Calculated properties

RbBe4As3 [P4/mmm], neutral As vacancy (8-fold site), 64-atom cell
functional: PBEsol
net spin moment of the cell: 0.973 μB
largest spin moment on one atom: 0.034 μB